crystal & space group & functional & computed E$_{gap}$ [eV] & observed \\
\hline
Cu1 S4 V2 & F$\bar{4}$3m, cubic & r2SCAN meta-GGA & 0.09 & Cu1 S4 V2 (spinel, Fd-3m): band gap = 0 eV (a metal, no gap) \\